First-principles data

The reaction Al* + NH3(g) → Al(NH3)* at a top Al atom (originally bonded to 6 F) on six-coordinate site of α-AlF3(01-12) (1.92 nm² cell) was studied in RPBE//r²SCAN+rVV10 (remark: not checked against measurements; a state may be metastable), where its ligand-uptake reaction energy equals -1.16 eV. Within HSE06-D3(BJ)//r²SCAN+rVV10, the reaction Hf(C2H5)* + F* + Zn(C2H5)2(g) → Hf(C2H5)2* + ZnF(C2H5)(g) at a top Hf atom (originally bonded to 6 F; already out on the surface, 6.3 Å from its lattice site) on fluorinated (-111) surface of monoclinic HfO2 with 18.3 F atoms per nm² (in a rebuilt form of the surface, 1.31 nm² cell) (remark: not checked against measurements; the surface has many rebuilt forms, and lower ones may exist; the surface is metastable, as it has a lower form) is found to have a ligand-uptake reaction energy of 1.13 eV. Within RPBE//r²SCAN+rVV10, the reaction Hf(Me2amd)2* + F* + H(Me2amd)(g) → Hf(Me2amd)3* + HF(g) (Me2amd = N,N'-dimethylacetamidinate) at a top Hf atom (originally bonded to 6 F) on HfF4(-111) surface (1.78 nm² cell) (remark: not checked against measurements; a state may be metastable) is found to have a ligand-uptake reaction energy of 2.33 eV. Within r²SCAN+rVV10, the reaction Ga* + F* + HBr(g) → GaBr* + HF(g) at a top Ga atom (originally bonded to 6 F) on GaF3(01-12) (6-fold coordinated site) (2.01 nm² cell) (remark: not checked against measurements) is found to have a ligand-uptake reaction energy of -0.32 eV.